With dielectric-dependent range-separated hybrid r²SCAN, we obtain for Ti_W in freestanding 1L WS2 (2H phase, biaxial strain ε = −2%) a ground-state charge for electron chemical potential at midgap of -1 e, a most positive stable charge state of 1 e and a stable charge state, min. of -2 e.